r2SCAN ΔSCF on r2SCAN+rVV10 geometries predicts that a Sb atom (in HIOSb; bonded to O and I, and to O of the surface) of the adsorbed product of the step O-SbI2* + H2O → O-SbI(OH)* + HI (earlier: SbI3 binds at O-H and loses I as HI) on (101) surface of α-cristobalite SiO2 with a single-silanol density of 4.9 nm⁻² (surface coverage 0.61 nm⁻²) (remark: its lab check passed, but had no case like this; its calibration, in a metal, may not carry over; the product may have lower forms; less sure, as electrons probably drifted into a level that the hole pulls down) has a binding energy Eb of the antimony 3d5/2 level with respect to the vacuum level of the surface without adsorbates (calibrated to one measured line) of 536.82 eV.
HSE06 ΔSCF on r2SCAN+rVV10 geometries predicts that a Sb atom (in C4H10O2Sb; bonded to 2 O, and to O of the surface) of the adsorbed product of the step O-H* + Sb(OEt)3 → O-Sb(OEt)2* + EtOH on surface-hydroxylated (0001) α-Al2O3 (areal density of bridging OH = 15.3 nm⁻²) (surface coverage 0.73 nm⁻²) (remark: its lab check passed, but had no case like this; its calibration, in a metal, may not carry over; the product may have lower forms; less sure, as electrons probably drifted into a level that the hole pulls down) has a binding energy Eb of the antimony 3d5/2 level with respect to the vacuum level of the surface without adsorbates (calibrated to one measured line) of 534.41 eV.